First-principles data

zinc-blende SiGe (F-43m), vacancy of Ge next to a vacancy of Si, an ordered alloy, charge -1, spin 1/2, about C1 symmetry, nucleus: Ge with 4 Si at 2.41 to 2.60 Å, 5.32 Å from the atom with the most spin by PBEsol on HSE06 geometries (remark: the ground state is unsure; sensitive to the k-mesh; rough, as it's sensitive to the k-mesh; the isotropic part lacks core polarization) -> isotropic ⁷³Ge hyperfine coupling a -15.1 MHz, axial ⁷³Ge hyperfine coupling b (A∥ = a + 2b) -1.48 MHz
germanium, V_Ge-Fᵢ complex, at the measured lattice, charge -2, spin 1/2, about C1 symmetry, nucleus: Ge with 3 Ge at 2.47 to 2.54 Å and 1 F at 2.75 Å, 3.24 Å from the atom with the most spin by r2SCAN on HSE06 geometries (remark: probably depends on the cell's size; sensitive to the k-mesh; the isotropic part lacks core polarization) -> isotropic ⁷³Ge hyperfine coupling a -175 MHz, axial ⁷³Ge hyperfine coupling b (A∥ = a + 2b) -5.26 MHz